DFT results

formula  system  theory  remark  migration barrier of the Cl interstitial or interstitialcy (along [-101]) [eV]  migration barrier of the Cl interstitial or interstitialcy (along [1-21]) [eV]
Cl diffusion along the coincidence interface of Cu(111) with O-terminated α-quartz SiO2(0001)  matched at 4:1 surface cells, rotated by 0°, SiO2 strained by 2.8% and 2.8%  RPBE  the same calculation in r2SCAN missed its lab check; an idealized interface; may depend on the cell's width  1.77  1.77